Co7Fe2Pd (P3m1, #156)
functional: PET-OMat-S (machine-learned potential)
compression modulus: 147 GPa

Nb3Sn (Pm-3m, #221)
functional: DFT-PBEsol
density of states within about 0.2 eV of the Fermi energy: 1.028 states/eV per atom

C15b Cu4MgSn, -2% uniaxial strain along [110]
functional: DFT-r2SCAN
crystal density: 7.793 g/cc
avg. NN distance rNN: 2.578 angstrom
min. Sn–1NN distance: 2.859 angstrom
largest Sn–ligand distance in the first coordination shell: 3.033 angstrom
average lateral strain: 0.535 %

cotunnite-type CaH2 (Pnma), -1.6% biaxial strain in the (010) plane
functional: DFT-PBE
remark: doubtful
orientationally averaged effective hole mass (harmonic average): 2.554 m0

TaTi3Si4 (Pmmm)
functional: WC
density of states within about 0.2 eV of the Fermi energy: 0.579 states/eV per atom

Hf3N7Ti4 (R-3m, #166), -0.8% biaxial strain in the (0001) plane
functional: DFT-PBE
lattice parameter a: 3.077 angstrom
lattice constant c: 53.33 angstrom
crystal density: 9.396 g/cc
avg. NN distance rNN: 2.177 angstrom
min. Ti–1NN distance: 2.141 angstrom
largest Ti–ligand distance in the first coordination shell: 2.166 angstrom

Li2O2Pb (P212121, #19)
functional: DFT-PBEsol
remark: without LO-TO splitting
top zone-centre optical mode: 576 cm^-1

CdMg6S7 (R-3m, #166)
functional: DFT-PBE
crystal density: 3.135 g/cc
avg. NN distance rNN: 2.625 angstrom
lattice parameter a: 3.722 angstrom
lattice constant c: 63.93 angstrom
mean distance d_avg of the 6 nearest atoms from the Cd site: 2.718 angstrom